First-principles data

At the CCSD(T)//PBE0-D3(BJ) level, the gas-phase reaction Ti(NMe2)3(acac) → Ti(NMe2)3 + acac (acac: acetylacetonato) (remark: not checked against measurements) shows a bond dissociation enthalpy at 298 K of 451.1 kJ/mol. At the ωB97M-V//PBE0-D3(BJ) level, the gas-phase reaction Sn(NMe2)2 → Sn(NMe2) + NMe2 (remark: not checked against measurements) shows a bond dissociation enthalpy at 298 K of 247.1 kJ/mol, a Gibbs energy of reaction at 298 K and 1 bar of 193 kJ/mol, a Gibbs energy of reaction at 500 K and 1 bar of 155 kJ/mol and a Gibbs energy of reaction at 700 K and 1 bar of 118 kJ/mol. According to ωB97M-V//PBE0-D3(BJ), the gas-phase reaction InCp → In + Cp (remark: not checked against measurements; spin-orbit coupling is treated only roughly) has a bond dissociation enthalpy at 298 K of 307.9 kJ/mol, a Gibbs energy of reaction at 298 K and 1 bar of 264 kJ/mol, a Gibbs energy of reaction at 500 K and 1 bar of 235 kJ/mol and a Gibbs energy of reaction at 700 K and 1 bar of 206 kJ/mol. According to PBE0-D3(BJ), the gas-phase reaction Sb(NMe2) → Sb + NMe2 (remark: not checked against measurements; a ground state's spin is unsure) has a bond dissociation enthalpy at 298 K of 183.2 kJ/mol and a reaction entropy at 298 K and 1 bar of 119 J/(mol K). According to r2SCAN-D4//PBE0-D3(BJ), the gas-phase reaction Al(NMe2)(OiPr)2 → Al(OiPr)2 + NMe2 (remark: not checked against measurements) has a bond dissociation enthalpy at 298 K of 356.1 kJ/mol. At the PBE0-D3(BJ) level, the gas-phase reaction SnH3(hmds) → SnH3 + hmds (hmds: bis(trimethylsilyl)amido) (remark: not checked against measurements) shows a bond dissociation enthalpy at 298 K of 322.2 kJ/mol and a reaction entropy at 298 K and 1 bar of 189 J/(mol K). According to ωB97M-V//PBE0-D3(BJ), the gas-phase reaction Fe(C6H6)(cod) → Fe(cod) + C6H6 (cod: 1,5-cyclooctadiene) (remark: not checked against measurements; unsure, as CCSD(T) disagrees; spin-contaminated; a ground state's spin is unsure) has a bond dissociation enthalpy at 298 K of 170.0 kJ/mol, a Gibbs energy of reaction at 298 K and 1 bar of 110 kJ/mol, a Gibbs energy of reaction at 500 K and 1 bar of 68 kJ/mol and a Gibbs energy of reaction at 700 K and 1 bar of 27 kJ/mol. According to ωB97M(2)//PBE0-D3(BJ), the gas-phase reaction BCl2(NHtBu) → BCl2 + NHtBu (remark: not checked against measurements) has a bond dissociation enthalpy at 298 K of 549.0 kJ/mol.